Simulation summary

HfSe5 (Cmcm), sheet, 1 layer; r²SCAN+D3(BJ); work function Φ 5.1 eV
GaRu2W (#123), (110) facet, 8.4 Å film; DFT-r2SCAN; work function Φ 4.8 eV